Simulation summary

We ran PBEsol ΔSCF on r2SCAN+rVV10 geometries on a C atom (in CO; bonded to O, and to Co of the surface) of reacted Co(CO)3(NO) (split into C2CoNO3 (on Co and Si) and CO (on Co)) on clean CoSi<sub>2</sub>(111) with the surface stacking sequence Si/Co/Si (areal coverage of 0.91 per square nanometer) (remark: its lab check passed, but had no case like this; other products may be lower) and found that its C 1s XPS peak position on a Fermi-referenced binding-energy scale calibrated with one measured line is 286.05 eV.

We ran r2SCAN on r2SCAN+rVV10 geometries on a freestanding (101)-oriented tetragonal ZrO<sub>2</sub> (P42/nmc) thin film with a thickness of 3 cation layers (hkl in the 3.6 × 3.6 × 5.2 Å cell setting, 4 H<sub>2</sub>O/45 Å² adsorbed on each face) (remark: the same calculation in r2SCAN+rVV10 missed its lab check) and found that its surface energy (mean of both faces, relative to the crystal and free H2O at 0 K) is -0.3 J m⁻² and its E<sub>ads</sub> per H<sub>2</sub>O on the clean slab (negative if exothermic) is -1.106 eV.

When the reactant complex of the gas-phase abstraction Ru(EtCp)(dmpd) + OH → Ru(CH3C(CH2)CHC(CH2)CH2)(EtCp) + H2O (doublet; dmpd: 2,4-dimethylpentadienyl) is calculated with PBE0-D3(BJ)//ωB97X-D3(BJ) (remark: not checked against measurements), the relative enthalpy at 298 K (vs. separated reactants) is -100.9 kJ/mol.

When gaseous SnF3 (name: tin trifluoride) is calculated with ωB97X-D3(BJ), the Sn–F interatomic distance (central atom to ligand) is 1.909 angstrom and the angle F-Sn-F is 106 °.

When breakdown of CH<sub>2</sub>C(O)CHC(O)O already adsorbed on copper (111) into CH<sub>2</sub>C(CH)O* and CO<sub>2</sub>* is calculated with harmonic transition-state theory on optB88-vdW//rev-vdW-DF2 (remark: the same calculation in rev-vdW-DF2 missed its lab check on barriers), the log10 of the forward rate constant in s⁻¹ at 200 °C is 3.4, the log10 of the forward rate constant in s⁻¹ at 300 °C is 5.3, the log10 of the forward rate constant in s⁻¹ at 400 °C is 6.7 and the lg(k<sub>rev</sub>/s⁻¹) at 300 °C, site-normalised, unit coverages is 8.2.

When a Ga atom (bonded to 5 O; to 6 O without the defect; 3.88 Å from the defect) at interstitial H (charge -1; as a hydroxyl; nearest metals Ga at 2.4 Å, Zn at 2.7 Å, Ga at 2.9 Å, In at 3.1 Å and In at 3.2 Å) in amorphous InGaZnO_x (In/Ga/Zn molar ratio 1/3/2) is calculated with LAK on r2SCAN geometries (remark: such values missed their lab check; a learned potential made the glass; metals trap two of the electrons, and in HSE06 such forms are almost never as stable as charge +1; includes a lasting rearrangement of the glass), the ⁷¹Ga QCC (C_Q) is 16.2 MHz.

When the aqueous Ga(OH)<sub>2</sub>(H<sub>2</sub>O)-OGa(OH)<sub>2</sub>(H<sub>2</sub>O) + HF<sub>2</sub>⁻ reaction (Ga–O cleavage, Ga<sub>2</sub>O<sub>3</sub> cluster model) (explicit solvation by 3 further H2O, 1 mol dm⁻³ etchant, mechanism in which the metal first coordinates the new ligand) is calculated with ωB97M-V/SMD//B3LYP-D4 (remark: this method missed its lab check; in ωB97M-V/SMD it lies below a neighboring minimum, so is no barrier from that side; includes the metal's uptake of water; the metal may hold too few waters; forms with a further bridge, which can be much lower, were left out), the activation free energy ΔG‡ from the isolated reactants to TS1 at 25 °C (H transfer with formation of the Ga-F bond) is 7.7 kJ/mol, the ΔG‡ of TS2 (Ga–F bond making with H transfer, 25 °C) measured from the separated reactants is -12.7 kJ/mol and the free energy of the third transition state (Ga-O bond breaking) with respect to the isolated reactants at 25 °C is -17.2 kJ/mol.

When the [Ru(HO<sub>2</sub>)(H<sub>2</sub>O)<sub>5</sub>]2+ cation in aqueous media (octahedral, doublet, ligand bound by 1 O, protonated at O; ligand, in any protonation state: peroxide) is calculated with ωB97M-V/SMD//B3LYP-D4 with no outer waters, the partial charge on Ru from IAO population analysis is 1.35 e, the Σq_IAO over the HO<sub>2</sub> ligand is -0.39 e, the mean IAO charge of the aqua ligands is 0.21 e, the maximum hydrogen IAO charge is 0.451 e and the N<sub>α</sub> − N<sub>β</sub> on Ru is 0.81.

When the gas-phase dissociative electron attachment e⁻ + LuMe → Lu + CH3⁻ is calculated with ωB97M-V//ωB97X-D3(BJ) (remark: not checked against measurements; an atom's spin-orbit lowering may be too small), the thermochemical threshold E<sub>th</sub>(0 K) is 3.14 eV.

We ran r2SCAN with semicore states on a Zn atom (bonded to 4 O at 1.91 to 2.04 Å) in amorphous InGaZnO_x (In/Ga/Zn molar ratio 10/1/1) (quenched, defect-free, sample ID 4) (remark: such values missed their lab check; a learned potential made the glass; the sign means little, as η is near 1) and found that its ⁶⁷Zn C_Q is -17.4 MHz.

When nitrogen ad-atom on a single freestanding sheet of 2H-phase MoS<sub>2</sub> is calculated with HSE06 (remark: the same atoms are lower as another defect; such sites, shapes and spins missed their lab check), the h_N above the outer atomic plane (q = 0) is 1.49 angstrom, the Bader charge of N for the defect in charge state 0 is -1.04 e, the N_↑ − N_↓ (q = -1) is 0.0 μB, the shortest N–S bond length, charge state -1 is 1.47 angstrom, the h_N above the outer atomic plane (q = -1) is 1.49 angstrom and the Bader charge of N for the defect in charge state -1 is -1.36 e.

We ran LAK with a full core hole on r2SCAN geometries on an O atom (neighbours In at 2.07 Å (which has 6 O), In at 2.15 Å (6 O), In at 2.26 Å (6 O)) in amorphous In-Ga mixed oxide with a molar In-to-Ga ratio of 3:1 (quenched structure 2, no defects, broadening of 1 eV, energy axis shifted so the ZnO peak matches experiment) (remark: such values missed their lab check; a learned potential made the glass) and found that its oxygen K-edge XAS onset (0.25 Mb cross-section threshold) is 531.10 eV, its absorption-weighted mean photon energy ⟨E⟩ at the O K edge from 528 to 548 eV is 538.05 eV, its photon energy of the 1st of 3 absorption maxima at the oxygen K edge is 533.0 eV, its energy of the 2nd of 3 maxima in the oxygen K-edge X-ray absorption spectrum is 537.6 eV and its energy of the 3rd of 3 peaks in the O K-edge XAS spectrum is 544.4 eV.